First-principles data

Calculations on LiZr3Te6 (space group P-3m1) with the Boltzmann equation for a metal (on r2SCAN's electron-phonon coupling, with PBEsol's spin-orbit correction) yield an electron mean free path λ at room temperature (r2SCAN, with any SOC correction) of 3.9 nm, a ρ$_{ph}$(300 K) from r2SCAN with any SOC correction of 134.54 μΩ-cm, a ρ(300 K) for 8 nm × 8 nm wire (r2SCAN, SOC-corrected where applicable) of 114.8 μΩ-cm, a Drude relaxation time at room temperature (r2SCAN, with any spin-orbit correction) of 6.2 fs, a ρ$_{max}$/ρ$_{min}$ over crystal directions of 32.78 and a phonon-limited resistivity along the most conductive direction at room temperature of 91.06 μΩ-cm. With phonons alone in r2SCAN, at 300 K, we obtain for Al$_{6}$Ag$_{6}$Ca (space group Immm, no. 71) an electron mean free path λ at room temperature (r2SCAN, with any SOC correction) of 14.4 nm and a phonon contribution to the electrical resistivity at room temperature of 14.03 μΩ-cm. With the Boltzmann equation for a metal (on r2SCAN's electron-phonon coupling, with PBEsol's spin-orbit correction), we obtain for SnSc$_{2}$Sb (space group Cmcm, no. 63) an electron mean free path λ at room temperature (r2SCAN, with any SOC correction) of 10.1 nm, a ρ$_{ph}$(300 K) from r2SCAN with any SOC correction of 39.31 μΩ-cm, a ρ(300 K) for 8 nm × 8 nm wire (r2SCAN, SOC-corrected where applicable) of 46.1 μΩ-cm, a Drude relaxation time at room temperature (r2SCAN, with any spin-orbit correction) of 19.0 fs, a ρ$_{max}$/ρ$_{min}$ over crystal directions of 2.76 and a phonon-limited resistivity along the most conductive direction at room temperature of 25.03 μΩ-cm. With the Boltzmann equation for a metal (on r2SCAN's electron-phonon coupling, with PBEsol's spin-orbit correction), we obtain for NaHgIn4 (space group Cmmm) an electron mean free path λ at room temperature (r2SCAN, with any SOC correction) of 5.3 nm, a ρ$_{ph}$(300 K) from r2SCAN with any SOC correction of 22.86 μΩ-cm, a ρ(300 K) for 8 nm × 8 nm wire (r2SCAN, SOC-corrected where applicable) of 28.3 μΩ-cm, a Drude relaxation time at room temperature (r2SCAN, with any spin-orbit correction) of 4.2 fs, a ρ$_{max}$/ρ$_{min}$ over crystal directions of 1.93 and a phonon-limited resistivity along the most conductive direction at room temperature of 18.65 μΩ-cm. With the Boltzmann equation for a metal (on r2SCAN's electron-phonon coupling, with PBEsol's spin-orbit correction), we obtain for SrPd2Au4 (space group I4/mmm) an electron mean free path λ at room temperature (r2SCAN, with any SOC correction) of 16.6 nm, a phonon contribution to the electrical resistivity at room temperature of 16.08 μΩ-cm, a ρ(300 K) for 8 nm × 8 nm wire (r2SCAN, SOC-corrected where applicable) of 40.8 μΩ-cm, a Drude relaxation time at room temperature (r2SCAN, with any spin-orbit correction) of 22.4 fs, a r2SCAN electrical resistivity anisotropy ratio (max/min, including any SOC correction) of 2.13 and a phonon-limited resistivity at room temperature along the most conductive direction (r2SCAN, with any spin-orbit correction) of 13.24 μΩ-cm. Calculations on LiMg3Hg (space group Cmcm) with the Boltzmann equation for a metal (on r2SCAN's electron-phonon coupling, with PBEsol's spin-orbit correction) yield an electron mean free path λ at room temperature (r2SCAN, with any SOC correction) of 21.9 nm, a ρ$_{ph}$(300 K) from r2SCAN with any SOC correction of 8.37 μΩ-cm, a ρ(300 K) for 8 nm × 8 nm wire (r2SCAN, SOC-corrected where applicable) of 24.8 μΩ-cm, a Drude relaxation time at room temperature (r2SCAN, with any spin-orbit correction) of 20.6 fs, a ρ$_{max}$/ρ$_{min}$ over crystal directions of 1.35 and a phonon-limited resistivity along the most conductive direction at room temperature of 7.43 μΩ-cm. With phonons alone in r2SCAN, at 300 K, we obtain for Sc3GaO (space group Pm-3m) an electron mean free path λ at room temperature (r2SCAN, with any SOC correction) of 4.6 nm and a phonon contribution to the electrical resistivity at room temperature of 32.50 μΩ-cm. Calculations on HfNb2C2 (space group Immm) with the Boltzmann equation for a metal (on r2SCAN's electron-phonon coupling, with PBEsol's spin-orbit correction) yield an electron mean free path λ at room temperature (r2SCAN, with any SOC correction) of 10.3 nm, a ρ$_{ph}$(300 K) from r2SCAN with any SOC correction of 18.21 μΩ-cm, a ρ(300 K) for 8 nm × 8 nm wire (r2SCAN, SOC-corrected where applicable) of 21.2 μΩ-cm, a Drude relaxation time at room temperature (r2SCAN, with any spin-orbit correction) of 16.4 fs, a r2SCAN electrical resistivity anisotropy ratio (max/min, including any SOC correction) of 4.44 and a phonon-limited resistivity at room temperature along the most conductive direction (r2SCAN, with any spin-orbit correction) of 12.03 μΩ-cm.